First-principles data

[r²SCAN+rVV10] ordered W0.75Mo0.25Te1.5Se0.5 in P-6m2, absolute temperature 300 K: lattice thermal conductivity (a) = 32 W/(m K), lattice thermal conductivity (b) = 32 W/(m K), lattice thermal conductivity (c) = 1.1 W/(m K)
[r2SCAN] InLaS3 in Pnma, absolute temperature 600 K: lattice thermal conductivity = 1.0 W/(m K), isotopically pure lattice thermal conductivity = 1.0 W/(m K), lattice thermal conductivity in 100 nm grains = 0.91 W/(m K), lattice thermal diffusivity = 0.55 mm²/s, isochoric heat capacity = 1.83 MJ/(m³ K), heat capacity weighted anharmonic linewidth percent of frequency = 7.2
[r2SCAN] alumina in Pna2_1, absolute temperature 600 K: lattice thermal conductivity (a) = 5.9 W/(m K), lattice thermal conductivity (b) = 4.7 W/(m K), lattice thermal conductivity (c) = 4.2 W/(m K)
[r²SCAN+rVV10] BaB2Se4 in Cc, at 300 K: lattice thermal conductivity (a) = 0.83 W/(m K), lattice thermal conductivity (b) = 0.59 W/(m K), lattice thermal conductivity (c) = 1.4 W/(m K)
[r²SCAN+rVV10] nickel phosphorus triselenide in C2/m, absolute temperature 300 K: lattice thermal conductivity = 7.7 W/(m K), isotopically pure lattice thermal conductivity = 7.9 W/(m K), lattice thermal conductivity in 100 nm grains = 4.4 W/(m K), lattice thermal diffusivity = 4.4 mm²/s, isochoric heat capacity = 1.76 MJ/(m³ K), heat capacity weighted anharmonic linewidth percent of frequency = 1.0
[r2SCAN] SnAgLa3S7 in P6_3, absolute temperature 600 K: lattice thermal conductivity (a) = 0.76 W/(m K), lattice thermal conductivity (b) = 0.76 W/(m K), lattice thermal conductivity (c) = 1.2 W/(m K)
[r2SCAN] Ba2CuB2O6 in C2/m, absolute temperature 600 K: lattice thermal conductivity = 1.7 W/(m K), isotopically pure lattice thermal conductivity = 1.7 W/(m K), lattice thermal conductivity in 100 nm grains = 1.5 W/(m K), lattice thermal diffusivity = 0.65 mm²/s, isochoric heat capacity = 2.65 MJ/(m³ K), heat capacity weighted anharmonic linewidth percent of frequency = 6.3
[r2SCAN] La2GeS5 in P2_1/c, absolute temperature 600 K: lattice thermal conductivity = 0.91 W/(m K), isotopically pure lattice thermal conductivity = 0.91 W/(m K), lattice thermal conductivity in 100 nm grains = 0.77 W/(m K), lattice thermal diffusivity = 0.54 mm²/s, isochoric heat capacity = 1.68 MJ/(m³ K), heat capacity weighted anharmonic linewidth percent of frequency = 4.6
[r2SCAN] orthorhombic barium orthosilicate in Pnma, absolute temperature 300 K: lattice thermal conductivity = 1.1 W/(m K), isotopically pure lattice thermal conductivity = 1.1 W/(m K), lattice thermal conductivity in 100 nm grains = 0.99 W/(m K), lattice thermal diffusivity = 0.57 mm²/s, isochoric heat capacity = 1.99 MJ/(m³ K), heat capacity weighted anharmonic linewidth percent of frequency = 5.0
[r2SCAN] RhTbSr3O6 in R-3c, absolute temperature 300 K: lattice thermal conductivity = 5.3 W/(m K), isotopically pure lattice thermal conductivity = 5.3 W/(m K), lattice thermal conductivity in 100 nm grains = 3.8 W/(m K), lattice thermal diffusivity = 2.2 mm²/s, isochoric heat capacity = 2.42 MJ/(m³ K), heat capacity weighted anharmonic linewidth percent of frequency = 1.8
[r2SCAN] α-cerium sesquisulfide, absolute temperature 600 K: lattice thermal conductivity = 1.3 W/(m K), isotopically pure lattice thermal conductivity = 1.3 W/(m K), lattice thermal conductivity in 100 nm grains = 1.1 W/(m K), lattice thermal diffusivity = 0.75 mm²/s, isochoric heat capacity = 1.68 MJ/(m³ K), heat capacity weighted anharmonic linewidth percent of frequency = 4.3
[r²SCAN+U] Ca3Mg2Fe(CO3)6 in P-1, at 600 K: lattice thermal conductivity (a) = 2.7 W/(m K), lattice thermal conductivity (b) = 2.4 W/(m K), lattice thermal conductivity (c) = 2.5 W/(m K)
[r2SCAN] ZnScCrS4 in Imma, at 600 K: lattice thermal conductivity (a) = 5.2 W/(m K), lattice thermal conductivity (b) = 5.4 W/(m K), lattice thermal conductivity (c) = 5.4 W/(m K)
[r2SCAN] thulium niobate in C2/c, absolute temperature 600 K: lattice thermal conductivity = 2.8 W/(m K), isotopically pure lattice thermal conductivity = 2.8 W/(m K), lattice thermal conductivity in 100 nm grains = 2.5 W/(m K), lattice thermal diffusivity = 0.87 mm²/s, isochoric heat capacity = 3.22 MJ/(m³ K), heat capacity weighted anharmonic linewidth percent of frequency = 5.2
[r2SCAN] fersmite (calcium metaniobate), absolute temperature 300 K: lattice thermal conductivity = 4.0 W/(m K), isotopically pure lattice thermal conductivity = 4.0 W/(m K), lattice thermal conductivity in 100 nm grains = 3.1 W/(m K), lattice thermal diffusivity = 1.6 mm²/s, isochoric heat capacity = 2.49 MJ/(m³ K), heat capacity weighted anharmonic linewidth percent of frequency = 2.0
[r2SCAN] BiCa2H in P4/nmm, absolute temperature 300 K: lattice thermal conductivity (a) = 3.6 W/(m K), lattice thermal conductivity (b) = 3.6 W/(m K), lattice thermal conductivity (c) = 2.6 W/(m K)
[r²SCAN+rVV10] SnSrOTe in Pnma, absolute temperature 600 K: lattice thermal conductivity = 0.69 W/(m K), isotopically pure lattice thermal conductivity = 0.69 W/(m K), lattice thermal conductivity in 100 nm grains = 0.62 W/(m K), lattice thermal diffusivity = 0.44 mm²/s, isochoric heat capacity = 1.57 MJ/(m³ K), heat capacity weighted anharmonic linewidth percent of frequency = 6.7
[r²SCAN+U] double perovskite TiNiLa2O6, absolute temperature 300 K: lattice thermal conductivity = 4.2 W/(m K), isotopically pure lattice thermal conductivity = 4.2 W/(m K), lattice thermal conductivity in 100 nm grains = 2.6 W/(m K), lattice thermal diffusivity = 1.5 mm²/s, isochoric heat capacity = 2.74 MJ/(m³ K), heat capacity weighted anharmonic linewidth percent of frequency = 2.9
[r2SCAN] Ca3Si9B36C in R3m, absolute temperature 300 K: lattice thermal conductivity (a) = 36 W/(m K), lattice thermal conductivity (b) = 36 W/(m K), lattice thermal conductivity (c) = 34 W/(m K)
[r²SCAN+rVV10] orthorhombic gallium(III) selenide, absolute temperature 600 K: lattice thermal conductivity (a) = 4.9 W/(m K), lattice thermal conductivity (b) = 2.5 W/(m K), lattice thermal conductivity (c) = 2.2 W/(m K)
[r2SCAN] ZnCaSrAsP in Cmc2_1, absolute temperature 300 K: lattice thermal conductivity (a) = 3.7 W/(m K), lattice thermal conductivity (b) = 1.9 W/(m K), lattice thermal conductivity (c) = 2.5 W/(m K)
[r²SCAN+rVV10] ordered Cd0.25Zn0.75Se in P-4m2, absolute temperature 300 K: lattice thermal conductivity = 7.3 W/(m K), isotopically pure lattice thermal conductivity = 7.5 W/(m K), lattice thermal conductivity in 100 nm grains = 3.8 W/(m K), lattice thermal diffusivity = 4.4 mm²/s, isochoric heat capacity = 1.66 MJ/(m³ K), heat capacity weighted anharmonic linewidth percent of frequency = 1.5
[r²SCAN+rVV10] Ba3CaSe4 in Cmmm, at 600 K: lattice thermal conductivity = 1.7 W/(m K), isotopically pure lattice thermal conductivity = 1.7 W/(m K), lattice thermal conductivity in 100 nm grains = 1.2 W/(m K), lattice thermal diffusivity = 1.4 mm²/s, isochoric heat capacity = 1.23 MJ/(m³ K), heat capacity weighted anharmonic linewidth percent of frequency = 4.6
[r²SCAN+U] Li2FeSiO4 in P21/c, at 600 K: lattice thermal conductivity (a) = 4.8 W/(m K), lattice thermal conductivity (b) = 3.7 W/(m K), lattice thermal conductivity (c) = 3.6 W/(m K)
[r²SCAN+rVV10] Se2S in P21, at 300 K: lattice thermal conductivity (a) = 0.80 W/(m K), lattice thermal conductivity (b) = 0.47 W/(m K), lattice thermal conductivity (c) = 3.3 W/(m K)
[r2SCAN] Al2Ca4Si2O11 in C2, absolute temperature 600 K: lattice thermal conductivity (a) = 2.6 W/(m K), lattice thermal conductivity (b) = 2.2 W/(m K), lattice thermal conductivity (c) = 2.5 W/(m K)
[r²SCAN+U] manganese antimonate in P-31m, absolute temperature 300 K: lattice thermal conductivity (a) = 13 W/(m K), lattice thermal conductivity (b) = 13 W/(m K), lattice thermal conductivity (c) = 6.1 W/(m K)
[r2SCAN] cuspidine-type Ga2La4O9, absolute temperature 300 K: lattice thermal conductivity (a) = 1.9 W/(m K), lattice thermal conductivity (b) = 1.5 W/(m K), lattice thermal conductivity (c) = 1.7 W/(m K)
[r²SCAN+rVV10] indium(III) selenide in I4_1md, absolute temperature 300 K: lattice thermal conductivity = 0.98 W/(m K), isotopically pure lattice thermal conductivity = 0.98 W/(m K), lattice thermal conductivity in 100 nm grains = 0.70 W/(m K), lattice thermal diffusivity = 0.82 mm²/s, isochoric heat capacity = 1.19 MJ/(m³ K), heat capacity weighted anharmonic linewidth percent of frequency = 3.2; vs experiment: In2Se3 (α1, hexagonal): thermal conductivity 1.05 W/(m K) (300 K, lattice part)
[r²SCAN+rVV10] EuIBr in Pnma, absolute temperature 600 K: lattice thermal conductivity = 0.46 W/(m K), isotopically pure lattice thermal conductivity = 0.46 W/(m K), lattice thermal conductivity in 100 nm grains = 0.44 W/(m K), lattice thermal diffusivity = 0.36 mm²/s, isochoric heat capacity = 1.29 MJ/(m³ K), heat capacity weighted anharmonic linewidth percent of frequency = 7.8
[r2SCAN] Fe6Ge5 in C2/m, absolute temperature 600 K (remark: metallic, and in good metals electrons carry most of the heat; the lattice part leaves out scattering by electrons, so may be too high): lattice thermal conductivity = 1.6 W/(m K), isotopically pure lattice thermal conductivity = 1.6 W/(m K), lattice thermal conductivity in 100 nm grains = 1.5 W/(m K), lattice thermal diffusivity = 0.53 mm²/s, isochoric heat capacity = 3.09 MJ/(m³ K), heat capacity weighted anharmonic linewidth percent of frequency = 4.8
[r2SCAN] Ca5P8 in C2/m, absolute temperature 300 K: lattice thermal conductivity (a) = 4.6 W/(m K), lattice thermal conductivity (b) = 4.6 W/(m K), lattice thermal conductivity (c) = 5.6 W/(m K)